Computed values

* CoCu3 [No. 25]: rSCAN (remark: doubtful: it includes the strain energy of another functional's geometry) E_f 0.1 eV per atom
* ordered AlP0.4As0.6 [No. 160]: DFT-PBE mean atomic volume 22 Å³ per atom
* wurtzite boron phosphide: DFT (LDA) B0 177 GPa [experiment: BP (F-43m): bulk modulus 173 GPa]
* TiWCSi [R3m]: LAK N(E) within ~0.2 eV of EF 0.688 states/eV per atom, ⟨vF⟩ 3.971 10⁵ m/s
* Bi2FeAlO6 [No. 148], biaxially strained by -2% in the (0001) plane: LDA+U effective mass of electrons 0.60 mₑ
* Mg5In [No. 189]: DFT-PBE computed band gap Eg 0.0 eV
* TiTaGeSi3 [No. 5], at 3 GPa: DFT-PBE mean atomic volume 15 Å³ per atom
* ordered PtGe0.25Si0.75 [No. 6], uniaxially strained by +1.6% along [010]: WC N(E) within ~0.2 eV of EF 0.244 states/eV per atom